Calculated properties

Within HISS, the (010) surface of SrZn2F6 (C2/m) (6.0 Å film) is found to have an ionization potential of 9.49 eV.
Within LDA, the (10-10) surface of Cd3S2Te (P63mc) (7.4 Å film) is found to have an ionization potential of 5.36 eV.
Within HISS, MgCd$_2$HgTe$_4$(11$\bar{2}$0) surface (#160) (film 4.6 angstroms in thickness) is found to have an ionization potential of 6.09 eV.
Within HSE06+D3(BJ), an atomically thin sheet of TiSn$_4$S$_9$Se (#8) (2 monolayers) is found to have an ionization potential of 6.69 eV.
Sr$_2$CaIn$_2$As$_4$(110) surface (#12) (film 8.1 angstroms in thickness) was studied in mTASK, where its ionization potential equals 3.98 eV.
Within MS-B86bl, a neutral O-site vacancy (next to 2 Pt and 1 Sn) in a sheet of SnPtO$_4$ (36 atoms per supercell) is found to have an ionization potential of 6.99 eV.
Within HSEsol, Mg$_2$TaN$_3$(110) surface (#15) (film 5.0 angstroms in thickness) is found to have an ionization potential of 5.10 eV.
Within MS1, GaAl$_2$PSb$_2$(100) surface (#44) (film 6.3 angstroms in thickness) is found to have an ionization potential of 5.32 eV.
Within PBEsol, Cd$_4$SSe$_2$Te(100) surface (#121) (film 12.2 angstroms in thickness) (remark: doubtful: the cell's symmetry or starting geometry may have kept it from a lower structure) is found to have an ionization potential of 4.90 eV.
Ca$_6$S$_5$(010) surface (#12) (film 17.9 angstroms in thickness) was studied in r2SCAN, where its ionization potential equals 2.93 eV.
Within HISS, Pb$_3$O$_4$(100) surface (#55) (film 6.8 angstroms in thickness) is found to have an ionization potential of 7.15 eV.
Ba$_2$HfSe$_4$(100) surface (#139) (film 7.7 angstroms in thickness) was studied in r2SCAN, where its ionization potential equals 4.38 eV.
Within HSE12+SOC, Ga$_2$PSb(11$\bar{2}$0) surface (#156) (film 6.1 angstroms in thickness) is found to have an ionization potential of 5.58 eV.
Within LDA, MgPb$_4$Se$_5$(100) surface (#12) (film 18.3 angstroms in thickness) is found to have an ionization potential of 4.64 eV.
InHBr(001) surface (#12) (film 13.4 angstroms in thickness) was studied in r2SCAN, where its ionization potential equals 5.59 eV.
The (110) surface of Ca2BiF (P21/c) (10.6 Å film) was studied in PBEsol, where its ionization potential equals 3.93 eV.
Within HISS, GaTaO$_4$(010) surface (#60) (film 17.4 angstroms in thickness) is found to have an ionization potential of 8.84 eV.
Within HSE06, the (11-20) surface of SrGeF (R-3m) (4.1 Å film) is found to have an ionization potential of 3.72 eV.
Within r2SCAN+D3(BJ), SrYAuSe$_3$(010) surface (#11) (film 8.2 angstroms in thickness) is found to have an ionization potential of 5.81 eV.
Within HSE06, LaVO$_4$(001) surface (#88) (film 11.9 angstroms in thickness) is found to have an ionization potential of 7.82 eV.
Mg$_2$HgZn$_2$Se$_5$(11$\bar{2}$0) surface (#160) (film 8.3 angstroms in thickness) was studied in PBEsol, where its ionization potential equals 5.77 eV.
A sheet of SbS2 (C2/m) (4 layers) was studied in HSEsol, where its ionization potential equals 5.16 eV.
Within HSEsol+SOC, an atomically thin sheet of BiSb$_2$GaSe$_6$ (#8) (3 monolayers) (remark: doubtful) is found to have an ionization potential of 5.85 eV.
Within HSE06, Cu$_2$ZnBr$_4$(101) surface (#121) (film 14.9 angstroms in thickness) is found to have an ionization potential of 6.60 eV.
Within r2SCAN, Rb$_4$OBr$_2$(100) surface (#139) (film 13.5 angstroms in thickness) is found to have an ionization potential of 2.17 eV.
Ca$_2$CrN$_3$(100) surface (#2) (film 4.7 angstroms in thickness) was studied in TASK, where its ionization potential equals 2.08 eV.
Within PBEsol, RaPo(001) surface (#225) (film 14.6 angstroms in thickness) is found to have an ionization potential of 4.17 eV.
GdCuOSe(100) surface (#129) (film 3.9 angstroms in thickness) was studied in LDA+U+SOC, where its ionization potential equals 4.74 eV.
Cs$_2$SnBrI$_3$(100) surface (#71) (film 8.6 angstroms in thickness) was studied in HSE06, where its ionization potential equals 4.90 eV.
The (100) surface of Zn2SnSiAs4 (I-42m) (11.4 Å film) was studied in HSE06, where its ionization potential equals 5.58 eV.
A film with its surfaces parallel to the (001) planes of Na$_2$TiO$_3$ (~8 Å thick, outermost Na replaced by Ag) was studied in MGGAC, where its ionization potential equals 6.37 eV.
A sheet of CrPS4 (C2/m) (1 layer) was studied in r2SCAN+rVV10, where its ionization potential equals 6.13 eV.